Calculated properties

[PBEsol ΔSCF on r²SCAN+rVV10 geometries] surface-hydroxylated m-HfO2(-111) (2.3 OH_t and 2.3 OH_br per nm²), surface Hf atom (bonded to 5 O, and to S of the adsorbate; 1.6 Å below the adsorbate-free surface's top heavy atom) beside adsorbed atomic S, coverage = 0.76/nm2 (remark: its lab check passed, but had no case like this; its calibration, in a metal, may not carry over; a bond of the surface opens; less sure for a transition metal in a compound): Hf 4f7/2 binding energy (referenced to the vacuum level of the adsorbate-free surface, calibrated to one measured line) = 20.95 eV